First-principles data

InGaZnO4 (P2/m), Au on Ga's site, with its cations ordered, in its lowest form at each charge | HSE06 hybrid DFT (remark: not checked against measurements) | ΔV_rel (q = -1, EF = EV): 10.3 Å³ | relaxation volume for q = -1, EF at the CBM: 6.6 Å³
gas-phase dissociative electron attachment e⁻ + Ti(CF3)(OMe)3 → Ti(OMe)3⁻ + CF3 | ωB97M-V//ωB97X-D3(BJ) (remark: not checked against measurements) | thermochemical threshold at 0 K: 2.52 eV
amorphous SiO₂ surface bearing 4.1 OH groups per nm², reaction O-H* + Ru(tmm)(CO)3 → O-Ru(CO)3(tmm·H)* (Ru(tmm)(CO)3 = tricarbonyl(trimethylenemethane)ruthenium) at a full inhibitor layer of CF3COOH (bound by CF3COOH + OH* → C2O2F3* + H2O; 3.4 per nm²), less one molecule per cell,, 1.45 nm² cell | optB88-vdW//r²SCAN+rVV10 (remark: not checked against measurements; from a constrained structure, not a true saddle; one patch of a glass that a learned potential made; the slab has a lower form) | energy of the transition state with respect to the separated reactants: 0.44 eV | activation barrier relative to the adsorbed state: 1.24 eV | ΔE‡ shift of the TS level by the inhibitor (inhibited − uninhibited, best site on each): 0.54 eV
Si–Si bond scission by OH⁻ in water for the silicon model cluster Si(SiH₃)₂(OH)–SiH₃, 3 further explicit waters, etchant at 1 mol/L, associative path | ωB97M-V/SMD//B3LYP-D4 (remark: this method missed its lab check) | electronic energy of the pre-reaction complex with respect to the separated reactants: -79.1 kJ mol⁻¹ | electronic energy of TS1 (Si–O bond formation and H transfer) relative to the separated reactants: -28.8 kJ mol⁻¹ | ΔE_elec of the first intermediate (adduct) vs. separated reactants: -66.3 kJ mol⁻¹ | ΔE‡_elec (separated reactants → TS2, Si–Si bond rupture): -43.7 kJ mol⁻¹ | electronic energy change from the isolated reactants to the second intermediate (bond cleaved, center bearing a new group): -66.9 kJ mol⁻¹ | electronic energy change from the separated reactants to transition state 3 (hydrogen transfer): -53.6 kJ mol⁻¹
the gas-phase reaction Mo(vinyl)F5 → MoF5 + vinyl | ωB97M-V//PBE0-D3(BJ) (remark: not checked against measurements) | bond-breaking enthalpy at 298 K: 127.6 kJ mol⁻¹ | ΔGr at 298 K and 1 bar: 69 kJ mol⁻¹ | ΔGr at 500 K and 1 bar: 29 kJ mol⁻¹ | ΔGr at 700 K and 1 bar: -10 kJ mol⁻¹
amorphous InGaZnO_x (In/Ga/Zn molar ratio 1/3/6), O atom (bonded to 1 In and 3 Zn; 3.27 Å from the defect) at an O vacancy holding one H (charge +1; as H on metal; the missing O was bonded to 1 In and 2 Zn; nearest metals Zn at 1.9 Å, In at 2.1 Å, Zn at 2.4 Å, Zn at 3.0 Å and Zn at 3.0 Å) | r2SCAN meta-GGA (remark: such values missed their lab check; a learned potential made the glass) | ¹⁷O quadrupolar coupling constant C_Q: 1.80 MHz | quadrupole asymmetry parameter η: 0.58
Pd₂B (Pnnm) | r²SCAN+rVV10//rev-vdW-DF2 (remark: not checked against measurements; counts from a falsely ferromagnetic state of an element) | ΔfG at T = 200 °C within the harmonic approximation: -0.295 eV/atom | ΔfG at T = 300 °C within the harmonic approximation: -0.298 eV/atom | ΔfG at T = 400 °C within the harmonic approximation: -0.302 eV/atom
unpassivated, adsorbate-free p(2x2) Si₀.₅Ge₀.₅(100) with buckled surface dimers, reaction GeH4 → GeH3* + H*, 1.22 nm² cell, gas at 10 Pa | transition-state theory on HSE06-D3(BJ)//r²SCAN+rVV10 (remark: r2SCAN+rVV10 missed its lab check on sticking probabilities; a lower path may exist; one random arrangement of the alloy) | kB T² d ln k/dT for the reaction from the adsorbed state at 250 °C: 0.49 eV | log10 of the first-order rate constant for reaction of the adsorbed species, in s⁻¹, at 250 °C: 7.6 | common logarithm of the rate coefficient for the reverse process (per second) at 250 °C: -4.2 | log₁₀ of the forward reaction rate per surface site (s⁻¹) at 250 °C, back reaction ignored: 2.1
gaseous C6F5, name: pentafluorophenyl radical | ωB97M-V without VV10//ωB97X-D3(BJ) | μ: 0.55 D
the gas-phase dissociative ionization e⁻ + MoF2(OH) → MoF(OH) + F⁺ + 2 e⁻ | PBE0-D3(BJ)//ωB97X-D3(BJ) (remark: not checked against measurements) | thermochemical threshold at 0 K: 22.82 eV
*NC(O)O → *NCO + *O over Cu(111) | r²SCAN+rVV10//rev-vdW-DF2 (remark: not checked against measurements) | energy of reaction with all species adsorbed separately: -1.03 eV
zinc-blende SiC (3C, F-43m) with 6.25% As substitution on the C sublattice (3.0×10²¹ dopants/cm³), periodic array of neutral dopants, at the undoped r2SCAN lattice, no spin-orbit coupling | HSE06 on r²SCAN geometries (remark: not checked against measurements) | electron Fermi energy (EF − Ec) from the unperturbed host band structure at the same carrier concentration: 0.983 eV | Fermi-level DOS of the undoped crystal in the rigid-band approximation (RBA) at the same electron density n: 5.4e+21 per eV per cm³
gas-phase dissociation CuCp(SMe2) → Cu(SMe2) + Cp | B2GP-PLYP-D3(BJ)//ωB97X-D3(BJ) (remark: not checked against measurements) | bond dissociation energy at 0 K: 3.56 eV
amorphous InGaZnO_x (In/Ga/Zn molar ratio 2/1/3), O atom (bonded to 1 In and 3 Zn; 2.84 Å from the defect) at an O vacancy holding one H (charge +1; as H on metal; the missing O was bonded to 2 In and 1 Zn; nearest metals Zn at 1.8 Å, In at 2.0 Å, In at 2.3 Å, In at 3.3 Å and Zn at 3.5 Å) | r2SCAN meta-GGA (remark: such values missed their lab check; a learned potential made the glass) | ¹⁷O quadrupolar coupling constant C_Q: -2.08 MHz | quadrupole asymmetry parameter η: 0.89
the gas-phase dissociative electron attachment e⁻ + Ge(SiH3)2 → Ge(SiH3) + SiH3⁻ | r²SCAN-D4//ωB97X-D3(BJ) (remark: not checked against measurements) | thermochemical threshold at 0 K: 1.10 eV
diamond cubic Si (Fd-3m), Zn on Si's site next to interstitial C, charge -1, spin 1/2, about C2v symmetry | DD-PBE0 on HSE06 geometries (remark: a lower, rearranged state exists) | N↑ − N↓ summed over all C atoms: 0.51 electrons | N↑ − N↓ summed over all Si atoms: 0.48 electrons | N↑ − N↓ summed over all Zn atoms: 0.01 electrons